Computed values

BEEF-vdW predicts that Ir21AlCd2 (Immm) (remark: doubtful: it includes the strain energy of another functional's geometry) has an energy of mixing from Ir7Cd and Ir7Al in the Fm-3m structure of -11.29 meV/atom.